First-principles data

Ru3ZnSiGe in I4/mmm, No. 139 | r²SCAN+SOC | V/N 13.1 Å3/atom
RbNaBr2 in R-3m | DFT (LDA) | V/N 30.1 Å3/atom
SrFeCoP2 in I-4m2, No. 119 | HSE12s | D(E) averaged from about 0.2 eV below to about 0.2 eV above E_F 0.267 states/eV per atom
GeSn4C in Cm, at 4.5 GPa | LAK | calculated electronic band gap 0.00 eV